Calculated properties

Q: What does r2SCAN meta-GGA give for Li substituting for Ga (9-fold site) in Nb5Ga4 in P63/mcm (1 in 16)?
A: The electronic density of states near the Fermi level (within about 0.4 eV) is 0.490 states/eV per atom.

Task: estimate the DFT (PBEsol) result for NbCo5 in F-43m.
Answer: electronic density of states near the Fermi level (within about 0.4 eV) 1.406 states/eV per atom, near-E_F spin polarization -59.07 % and maximum atom-resolved spin moment 1.567 μ_B